r²SCAN+rVV10 run on pristine GaN(10-10), Al atom (in CH3Al; bonded to C, and to 2 N and Ga of the surface) of reacted AlMe3 (split into CH3Al (on Ga and N) and 2 × CH3 (on Ga)), θ = 1.01 nm⁻² (remark: other products may be lower) finished: Al–C bond length = 1.93 Å, Al–N bond length to the surface = 1.88 Å, Al–Ga bond length to the surface = 2.46 Å, z − z(top heavy atom of the adsorbate-free surface) = 1.3 Å